Calculated properties

Formula  Case  Theory  Remark  Isotropic C-13 hyperfine coupling of the atom with the most spin (charge state +1) [MHz]
a Si vacancy near the interface of SiO2 on 4H-SiC(11-20)  5.3 Å into the 4H-SiC from interface 1, at a site bonded to 4 C  DFT-HSE06  one site in one model; the defect moves or rebonds away from this site; this method missed its lab check  117.9